A carbon substitutional on oxygen neighboring a nitrogen substitutional on oxygen in HfO2 in Pca21 (charge 0, spin 1/2, on the O site with 4 Hf at a mean 2.18 Å and the O site with 4 Hf at a mean 2.18 Å, about C1 symmetry, nucleus: N with 1 C at 1.45 Å and 4 Hf at 2.13 to 2.53 Å, part of the defect, 1.45 Å from the atom with the most spin) was studied in HSE06 hybrid DFT (remark: the electron may be partly the host's own; the sign means little, as η is near 1), where its quadrupolar coupling constant CQ for nitrogen-14 equals -2.72 MHz and its ηQ equals 0.97. Within r²SCAN on HSE06 geometries, a nitrogen interstitial neighboring a nitrogen interstitial in wurtzite AlN in P63mc (charge -1, spin 1/2, about C1 symmetry, nucleus: N with 2 N at 1.33 to 1.43 Å and 2 Al at 1.80 to 2.04 Å, part of the defect, 1.33 Å from the atom with the most spin) is found to have a quadrupolar coupling constant CQ for nitrogen-14 of 4.21 MHz and a Voronoi atomic spin population ρ of 0.207 electrons. A calcium substitutional on gallium neighboring a cadmium substitutional on gallium in hexagonal GaN (charge +1, spin 3/2, about C1 symmetry, nucleus: N with 3 Ga at 1.96 to 1.98 Å and 1 Ca at 2.26 Å, with the most spin) was studied in r²SCAN on HSE06 geometries (remark: a state with opposed spins is lower; the ground state is unsure), where its quadrupolar coupling constant CQ for nitrogen-14 equals 2.43 MHz and its Voronoi atomic spin population ρ equals 0.605 electrons. A hafnium substitutional on silicon neighboring a phosphorus substitutional on silicon in β-Si3N4 in P63/m (charge 0, spin 1/2, about C1 symmetry, nucleus: N with 3 Si at 1.73 to 1.76 Å, 3.17 Å from the atom with the most spin) was studied in r²SCAN on HSE06 geometries (remark: this charge is never the stable one), where its quadrupolar coupling constant CQ for nitrogen-14 equals -1.99 MHz and its Voronoi atomic spin population ρ equals 0.073 electrons.